Simulation summary

1. ordered Mg₀.₅Hg₀.₅S₀.₂₅Se₀.₂₅Te₀.₅ [Cmm2]: DFT (r2SCAN) CBM effective mass 0.11 m₀
2. SrCaS2 [R-3m]: DFT (PBEsol) CBM effective mass 0.40 m₀
3. RbNa2P [R-3m]: DFT-LDA (remark: doubtful: the gap is so narrow that the bands may be inverted) CBM effective mass 0.07 m₀
4. MgAgGaSe₃ [Cm]: DFT (PBEsol) (remark: doubtful: the gap is so narrow that the bands may be inverted) CBM effective mass 0.08 m₀
5. MgZn2S2Te [P3m1]: DFT (PBEsol) CBM effective mass 0.15 m₀
6. ZnCrO₄ [P2/c]: DFT (PBEsol) CBM effective mass 1.01 m₀
7. BaSb₂B₂O₇ [R32]: AM05 CBM effective mass 0.64 m₀
8. Be₂PN₃ [Cmc2₁]: DFT (PBEsol) CBM effective mass 0.56 m₀
9. LuFCl₂ [C2/c]: PBEsol+SOC CBM effective mass 0.94 m₀
10. MgCu₂GeTe₄ [I4̄2m]: N12 (remark: doubtful: the gap is so narrow that the bands may be inverted) CBM effective mass 0.04 m₀
11. Al₇As₃Sb₄ [R3m]: DFT (PBEsol) CBM effective mass 0.14 m₀
12. AuAlS2 [R-3m]: r2SCAN+D3(BJ) CBM effective mass 0.32 m₀